DFT results

compound, space group, system, method, remark, result, observed
Ti4Fe2O, C2/m, -, DFT (PBE), doubtful, lattice parameter a 4.455 Å; cell parameter along the b axis 9.395 Å; unit-cell edge length c 4.453 Å; density 5.697 g/cc; mean nearest-neighbour (NN) spacing 2.009 Å; β angle of the conventional unit cell 93.39 °, -
Sr2TlAsI2, P-6m2, +1.5% biaxial strain in the (0001) plane, DFT (PBE), without LO-TO splitting, top zone-centre optical mode 160 cm^-1, -
AsSbSeTe2, -, "freestanding sheet, keeping the ScSbSeTe2 lattice", r2SCAN meta-GGA, -, calculated E_g 0.7 eV, -
Nb, Im-3m, -, CHGNet 0.3.0 (machine-learned potential), -, Voigt–Reuss–Hill shear modulus 9.68 GPa; Young's modulus E in the Hill approximation 28.35 GPa; elastic stiffness c11 163.4 GPa; elastic stiffness c12 115.9 GPa; elastic stiffness c44 4.77 GPa; ν_H 0.464, "shear modulus 37.5 GPa (bcc, polycrystal, 298 K, commercial purity), Young's modulus 104.9 GPa (bcc), C11 252.7 GPa (bcc, single crystal), C12 134.5 GPa (bcc), C44 28.7 GPa (bcc, 298 K), Poisson's ratio 0.38"
orthorhombic IrNbS (iridium niobium sulfide), "Pmn21, no. 31", -, DFT-LDA, -, calculated E_g 0.4 eV, -
orthorhombic Cu2InGaO4 (copper indium gallium oxide), "Pmma, no. 51", -, HSE06 hybrid DFT, -, calculated minimum direct band gap 1.800 eV, -
orthorhombic ordered Zr0.5Ti0.5O2, "Cmmm, no. 65", +0.5% isotropic strain within the (001) plane, vdW-DF-C09, -, hole eff. mass (directional harmonic avg.) 1.970 m_0, -
cubic ReO3, Pm-3m, +1.5% biaxial strain in the (110) plane, PW91, -, mean magnitude of the group velocity on the Fermi surface 8.396 10⁵ m/s, -